[PBEsol] TiNiAl2 [Cmcm], (001) surface, 12.5 Å film: surface energy γ = 2.35 J m⁻²
[r²SCAN] TiW8 [I4/mmm], (110) surface, 13.4 Å film: surface energy γ = 3.41 J m⁻²
[HSE06] (11-20) In3GaTe4 surface [R-3m, #166], 4.3 Å thick layer (remark: doubtful: it includes the strain energy of another functional's geometry): surface energy γ = 0.08 J m⁻²
[LDA] Ga3Al2P5 [Imm2], (100) surface, 5.8 Å film (remark: doubtful: it includes the strain energy of another functional's geometry): surface energy γ = 1.09 J m⁻²
[rigid-ion Morse (force field)] (100) BaMg2O3 surface [Immm, #71], 7.1 Å thick layer: surface energy γ = 1.32 J m⁻²
[PET-OMat-S (machine-learned potential)] Ga5PAs3Sb [R3m], (11-20) surface, 8.1 Å film: surface energy γ = 0.49 J m⁻²
[LDA] Sr6ZnBi2 [P-62m], (10-10) surface, 15.3 Å film (remark: doubtful: it includes the strain energy of another functional's geometry): surface energy γ = 0.64 J m⁻²
[PET-OMAD-S (machine-learned potential)] (11-20) anti-CdCl2-type Y2C surface, 7.1 Å thick layer: surface energy γ = 1.08 J m⁻²
[PET-OMat-S (machine-learned potential)] Mg3Sc4Rh [P4/mmm], (110) surface, 6.9 Å film: surface energy γ = 1.01 J m⁻²
[r2SCAN+rVV10] (10-10) Ti3Cu4Ge2 surface [P-62m, #189], 5.3 Å thick layer (remark: doubtful: it includes the strain energy of another functional's geometry): surface energy γ = 2.34 J m⁻²
[r²SCAN] (11-20) InGaNAs surface [R3m, #160], 3.7 Å thick layer: surface energy γ = 0.27 J m⁻²
[MACE-MPA-0 (machine-learned potential)] Ti6Co5Cu [Immm], (001) surface, 6.3 Å film: surface energy γ = 1.95 J m⁻²
[rigid-ion Morse (force field)] Al2O3 [C2/c], (001) surface, 11.6 Å film: surface energy γ = 1.87 J m⁻²; vs experimental value: Al2O3 (phase not stated): mean surface energy = 0.905 J/m² (face)
[LDA] (100) CoNi2Cu surface [I4/mmm, #139], 7.0 Å thick layer: surface energy γ = 2.99 J m⁻²
[PET-OMAD-S (machine-learned potential)] (101) Ti4IrRh surface [P4/mmm, #123], 5.8 Å thick layer: surface energy γ = 2.37 J m⁻²
[r²SCAN] (100) RuPd2NiGe2 surface [P42/nmc, #137], 3.7 Å thick layer: surface energy γ = 1.57 J m⁻²